First-principles data

| compound | space group | system | functional | atomic volume [Å^3/atom] |
|---|---|---|---|---|
| Zn2Cd4SeTe5 | P3m1 | -3% biaxial strain in the (0001) plane | r²SCAN | 30.7 |